compound	space group	system	method	result
Ti2SnO6	P63/mcm	-	r2SCAN+rVV10	density 5.24 g/cm³; energy above competing phases 147 meV/atom; cohesive energy 6.13 eV/atom
ScIrS$_{3}$	#2	-	r2SCAN+rVV10	density 5.79 g/cm³; energy above competing phases 46 meV/atom; cohesive energy 5.53 eV/atom
Sn$_{2}$(PO$_{4}$)F	#14	-	r2SCAN+rVV10	density 4.58 g/cm³; energy above competing phases 0 meV/atom; cohesive energy 4.95 eV/atom
Co$_{3}$Pt$_{2}$O$_{7}$	#165	-	r²SCAN	density 9.59 g/cm³; energy above competing phases 139 meV/atom; cohesive energy 4.71 eV/atom; states at Fermi level 0.56 per eV per atom
Ti$_{2}$P$_{3}$NO$_{13}$	#9	-	r2SCAN+U	density 2.88 g/cm³; energy above competing phases 18 meV/atom
Nb$_{4}$Si$_{3}$	#220	-	r²SCAN	density 6.64 g/cm³; energy above competing phases 184 meV/atom; cohesive energy 6.19 eV/atom; states at Fermi level 0.82 per eV per atom
ZrTi$_{2}$CdC$_{2}$	#194	-	r²SCAN	density 6.16 g/cm³; energy above competing phases 32 meV/atom; cohesive energy 5.98 eV/atom; states at Fermi level 0.37 per eV per atom
La$_{2}$Ni$_{2}$Te$_{5}$	#55	-	r2SCAN+rVV10	density 7.19 g/cm³; energy above competing phases 133 meV/atom; cohesive energy 4.43 eV/atom; states at Fermi level 0.42 per eV per atom
Ni2Pd7Sb	P4/nmm	-	r²SCAN	density 11.17 g/cm³; energy above competing phases 51 meV/atom; cohesive energy 4.20 eV/atom; states at Fermi level 0.79 per eV per atom
Fr$_{2}$Te	#225	-	r²SCAN	density 5.03 g/cm³; energy above competing phases -160 meV/atom
CdAl$_{3}$Sb$_{5}$	#4	-	r²SCAN	density 4.68 g/cm³; energy above competing phases 5 meV/atom; cohesive energy 2.93 eV/atom
AuRuO$_{2}$	#113	-	r²SCAN	density 10.91 g/cm³; energy above competing phases 77 meV/atom; cohesive energy 4.67 eV/atom; states at Fermi level 0.37 per eV per atom
BiRuTaO$_{7}$	#5	-	r2SCAN+rVV10	density 7.24 g/cm³; energy above competing phases 177 meV/atom; cohesive energy 5.44 eV/atom; states at Fermi level 0.25 per eV per atom
ZrNbMoS$_{5}$	#15	-	r2SCAN+rVV10	density 4.76 g/cm³; energy above competing phases 48 meV/atom; cohesive energy 5.61 eV/atom; states at Fermi level 0.10 per eV per atom
BiInSe$_{3}$	#1	NSP calculation	r2SCAN+rVV10	density 6.71 g/cm³; cohesive energy 3.20 eV/atom
Sc2TiSi	Pbcm	-	r²SCAN	density 3.44 g/cm³; energy above competing phases 18 meV/atom; cohesive energy 4.89 eV/atom; states at Fermi level 0.60 per eV per atom
Lu$_{2}$Mn$_{2}$O$_{5}$	#164	-	r2SCAN+U	density 7.82 g/cm³
Ag$_{3}$ScO$_{3}$	#2	-	r²SCAN	density 6.77 g/cm³; energy above competing phases 23 meV/atom; cohesive energy 4.49 eV/atom
Ga$_{2}$Sn$_{2}$O$_{6}$(N$_{2}$O$_{2}$)	#58	-	r2SCAN+rVV10	density 4.81 g/cm³; energy above competing phases 257 meV/atom; cohesive energy 4.62 eV/atom
KNaMoO$_{2}$F$_{4}$	#129	-	r2SCAN+rVV10	density 3.08 g/cm³; energy above competing phases 166 meV/atom; cohesive energy 4.53 eV/atom
AlTa$_{3}$N$_{6}$	#146	-	r²SCAN	density 9.83 g/cm³; energy above competing phases 164 meV/atom; cohesive energy 6.80 eV/atom
Ag$_{2}$CrSi	#99	-	r²SCAN	density 8.33 g/cm³; energy above competing phases 45 meV/atom; cohesive energy 3.55 eV/atom; states at Fermi level 0.21 per eV per atom
BiCrBPTe$_{6}$	#1	-	r2SCAN+rVV10	density 6.08 g/cm³; energy above competing phases 94 meV/atom; cohesive energy 3.30 eV/atom
Ra2Mn3CuAs3Te	P4/nmm	-	r²SCAN	density 6.86 g/cm³; energy above competing phases 63 meV/atom; cohesive energy 3.64 eV/atom